Computed values

Compound  Case  Functional  Result
P42/nmc tetragonal modification of Hf0.5Zr0.5O2  coherent with the (101) plane of the polar phase at 0% biaxial strain, in its own most stable orientation, one SQS supercell (Hf16Zr16O64)  r2SCAN+rVV10  average Bader charge of Hf 2.74 e; average Bader charge of Zr 2.70 e; average Bader charge of O -1.36 e
orthorhombic Pca2₁ HfO2  (111) growth plane, +3% biaxial strain  r2SCAN+rVV10  average Bader charge of Hf 2.74 e; average Bader charge of O -1.37 e